| Compound | Symmetry | experiment | Functional | Formation energy per atom [eV/atom] |
|---|---|---|---|---|
| ammonium chloride | P-43m, No. 215 | NH4Cl (sal ammoniac, Pm-3m): formation enthalpy = -75.15 kcal/mol | r2SCAN meta-GGA | -0.7 |